Calculated properties

Calculations on a Zn atom (bonded to 5 O at 1.91 to 2.21 Å) in low-density amorphous InGaZnO₄ (5.24 g/cm³) (pristine, quenched model 1) with HSE06 on r2SCAN geometries (remark: such values missed their lab check; a learned potential made the glass) yield a C_Q(⁶⁷Zn) of -28.5 MHz.